When LuTi2Ir2 [I4/mmm] is calculated with PET-OMat-S (machine-learned potential), the bulk modulus is 149 GPa.

We ran DFT (r2SCAN) on Pd3ScIn2 [P4/mmm] and found that its bulk modulus is 128 GPa.

We ran DFT (PBEsol) on Ag3TlGa2S6 [I-4] (on the lattice of Ag3TlGa2Se6) and found that its bulk modulus is 30 GPa.

When Re7Fe [Fm-3m] (on the lattice of Mn7Fe) is calculated with MACE-MPA-0 (machine-learned potential), the bulk modulus is 1053 GPa.

When W2Nb3 [C2/m] is calculated with PET-OMat-S (machine-learned potential), the bulk modulus is 214 GPa.

We ran EAM (force field) on L12-ordered AgCu3 and found that its bulk modulus is 107 GPa.

We ran DFT (PBEsol) on BeZn2Te2Se [Cm] and found that its bulk modulus is 57 GPa.

We ran MACE-MPA-0 (machine-learned potential) on Sn4Ni2Co [R-3m] and found that its bulk modulus is 99 GPa.